Computed values

Ba$_{3}$Ta$_{4}$MoO$_{15}$ [P4/mbm] | r²SCAN+U | states at the Fermi level: 0.025 per eV per atom
NaC$_{10}$NF$_{14}$ [P$\bar{1}$] | r²SCAN+rVV10 | electron density of states mass: 1.2 m_e | effective density of conduction states at 300 K: 3.2e+19 per cm³ | distance to the next conduction band: 0.35 eV | hole density of states mass: 23 m_e | effective density of valence states at 300 K: 2.7e+21 per cm³ | distance to the next valence band: 0.06 eV
Er$_{2}$Al [Pnma] | r2SCAN meta-GGA | permittivity at 633 nm (ε1): -0.57 | permittivity at 633 nm (ε2): 18
Y$_{3}$Zn$_{2}$Al [P$\bar{3}$m1] | r2SCAN meta-GGA | elastic constant (C11): 133 GPa | elastic constant (C12): 38.5 GPa | elastic constant (C13): 26.1 GPa | elastic constant (C33): 146 GPa | elastic constant (C44): 37.3 GPa | elastic constant (C14): -16.4 GPa
Ba$_{3}$UZrS$_{6}$ [R$\bar{3}$c] | r²SCAN+rVV10 | mean Bader basin volume (Ba): 26.4 Å³ | mean Bader basin volume (U): 23.4 Å³ | mean Bader basin volume (Zr): 13.1 Å³ | mean Bader basin volume (S): 29.7 Å³
Ag$_{8}$Ga$_{3}$ [C2/m] | r2SCAN meta-GGA | absorption of a small sphere in water (400 to 700 nm): 17 μm²/μm³ | absorption of a small sphere in water (700 to 1350 nm): 2.6 μm²/μm³
SrTiO3 [R-3] | r2SCAN meta-GGA | nearest neighbours (Ti–O): 1.89 Å | nearest neighbours (Sr–O): 2.42 Å
BiMnS$_{2}$Cl [Pnma] | r2SCAN meta-GGA | gap slope with pressure: -0.3 meV/GPa | calculated gap slope with log volume: 0.01 eV | log moment slope with log volume: 0.11 | hydrostatic bulk modulus: 40.2 GPa
Zr$_{3}$RuZn$_{2}$ [P$\bar{3}$m1] | r2SCAN meta-GGA | interband ε2 (3 eV): 16 | interband ε2 (5 eV): 7.6
C$_{2}$H$_{3}$Cl$_{3}$ [Pnma] | r²SCAN+rVV10 | distance to the next valence band: 0.00 eV
CsLiSnS$_{2}$ [C2/m], 119Sn Mössbauer spectrum | r²SCAN+rVV10 | isomer shift against CaSnO3 or SnO2 (Sn): 2.80 mm/s | quadrupole splitting (Sn): 1.29 mm/s | field gradient Vzz (Sn): -15.4 ×10²¹ V/m² | field gradient's asymmetry (Sn): 0.25
MgPd$_{3}$In$_{2}$ [P$\bar{3}$m1] | r2SCAN meta-GGA | nearest neighbours (Pd–In): 2.77 Å | nearest neighbours (Mg–Pd): 2.80 Å